Simulation summary

BaB2Se6 in Cmce; derived from the Wannier-Mott model (on r2SCAN's masses and permittivity) and from G0W0@r2SCAN; lowest singlet exciton binding energy as a fraction of the minimum direct G0W0 band gap 3.55 %